First-principles data

SnSi2Ge3 (No. 156), Sn_i^×, 24-atom supercell
functional: PBEsol
greatest distance moved by any host atom: 2.161 Å

ordered W0.5Mo0.5Si2 (No. 11), O_i^×, 24-atom supercell
functional: r2SCAN
greatest distance moved by any host atom: 0.302 Å

GeBi4Te7 (No. 164), Ge_i^×, 36-atom supercell
functional: rev-vdW-DF2
greatest distance moved by any host atom: 0.379 Å

SnGe4Si (No. 5), Li_i^×, 24-atom supercell
functional: PBEsol
greatest distance moved by any host atom: 0.227 Å

ordered WS1.25Se0.75 (No. 156), W_i^×, 36-atom supercell
functional: PBE+D3(BJ)
greatest distance moved by any host atom: 1.442 Å

YSc2AlN4 (R3m), neutral O interstitial, 32-atom cell
functional: PBEsol
greatest distance moved by any host atom: 0.346 Å

HfSnS3Se (P3m1), neutral Sn interstitial, 24-atom cell
functional: PBE+D3(BJ)
greatest distance moved by any host atom: 0.396 Å

Ga3TlGe4Te4 (No. 1), Ga_i^×, 24-atom supercell
functional: rVV10
greatest distance moved by any host atom: 0.164 Å

Ga3AsSb2 (No. 156), O_i^×, +3% biaxial strain in the (0001) plane (cubic {111}), 24-atom supercell
functional: LDA
greatest distance moved by any host atom: 0.520 Å

hexagonal WC (P-6m2), neutral N interstitial, under -1.5% of biaxial strain in the (0001) plane, 36-atom cell
functional: PBEsol
greatest distance moved by any host atom: 0.603 Å

monoclinic HfO2 (P21/c), neutral H interstitial, 24-atom cell
functional: PBEsol
greatest distance moved by any host atom: 0.234 Å

zinc-blende InN, H_i^×, 32-atom supercell
functional: PBE
greatest distance moved by any host atom: 0.276 Å

NbAs2 (No. 12), Nb_i^×, 36-atom supercell
functional: PBE
greatest distance moved by any host atom: 0.398 Å

ordered Hf0.75Zr0.25O2 (No. 38), V_O^× (site 3 of 6), 24-atom supercell
functional: PBEsol
greatest distance moved by any host atom: 0.115 Å

Pb2Li6NaKO8 (No. 1), Na_i^×, 36-atom supercell
functional: r2SCAN
greatest distance moved by any host atom: 1.199 Å

Al6CoRu3 (No. 156), Co_i^×, 30-atom supercell
functional: PBEsol
greatest distance moved by any host atom: 0.037 Å